Calculated properties

We ran PBEsol on the (10-10) surface plane of β-CuCl (t_film = 10.0 Å) (remark: doubtful: it includes the strain energy of another functional's geometry) and found that its surface energy is -0.09 J/m². When v_{Mn} (q = 0) in ZnMn (space group Pm-3m) (supercell size: 32 atoms, chemical potential limit: Mn-rich) is calculated with r²SCAN (remark: doubtful: it includes the strain energy of another functional's geometry), the formation energy is 0.35 eV. We ran PBE on the (11-20) surface plane of SnSiC2 (space group P3m1) (t_film = 6.7 Å) and found that its avg. NN distance rNN is 1.936 angstrom, its film thickness t from the outermost nuclear positions is 5.852 angstrom and its shortest interatomic contact is 1.779 angstrom. We ran PBEsol on the (11-20) surface plane of TaBaSbO6 (space group P312) (t_film = 5.4 Å) and found that its surface energy is 0.85 J/m². When a neutral H interstitial in SnSi11 (space group R3) (24-atom cell) is calculated with LDA, the largest displacement magnitude among host-lattice atoms is 0.402 angstrom. When the (10-10) surface plane of CoRu (space group P-3m1) (t_film = 9.2 Å) is calculated with PBEsol, the vacuum work function is 4.63 eV. When W3MoS4Te2Se2 (space group Pm) is calculated with r2SCAN+D3(BJ), the mean nearest-neighbour (NN) distance of selenium for a coordination number of 3 is 2.528 angstrom and the mean nearest-neighbour (NN) distance of tellurium for a coordination number of 3 is 2.706 angstrom. As measured, bulk NbN0.75 (alloy) has a band gap of 0 eV (metallic, no gap). When the (100) surface of gamma-Nb4N3 (space group I4/mmm) (10.9 Å film) is calculated with PBEsol, the computed VBM–CBM gap is 0.00 eV. When v_{S} (q = 0) (site 1 of 5) in a sheet of Sc4SeS5 (30-atom supercell) is calculated with r2SCAN+D3(BJ)-ATM (remark: doubtful), the ionisation energy is 5.29 eV. In experiments on undoped ZnS (cubic, F-43m), the band gap is 3.68 eV (298 K). When Br_{S} in zinc-blende ZnS (space group F-43m) (1 out of 16) is calculated with LDA, the computed maximum gap around the Fermi energy is 1.924 eV and the computed energy separation between the highest filled and lowest empty states is 0.000 eV. We ran PBE on NbSc (space group P-6m2) and found that its DOS near EF (about ±0.2 eV) is 1.148 states/eV per atom and its average vF is 2.926 10⁵ m/s. We ran r²SCAN on the (100) surface plane of B19 PtTi (t_film = 11.6 Å) (remark: doubtful: it includes the strain energy of another functional's geometry) and found that its surface energy is 1.99 J/m². When the (110) surface plane of Mg2Na2SbAs (space group Pmma) (t_film = 4.5 Å) is calculated with PET-MAD-S 1.6 (machine-learned potential), the surface energy is 0.51 J/m². We ran PBE on B2TaNbO8 (space group I-4m2) and found that its one-third of the trace of the high-frequency dielectric tensor is 5.564, its isotropically averaged refractive index n(λ → ∞) is 2.359 and its birefringence (ne − no) is -0.011. When Zn5Ca (space group P6/mmm) is calculated with r²SCAN, the atomic volume is 17.1 A^3/atom. Experiment gives the (110) surface of GaP (F-43m) a surface energy of 1.9 J/m² (zinc-blende, (110) face). We ran PET-OMat-S+D3(BJ) (machine-learned potential) on the (110) surface of zinc-blende GaP (space group F-43m) (5.8 Å film) and found that its surface energy is 1.06 J/m².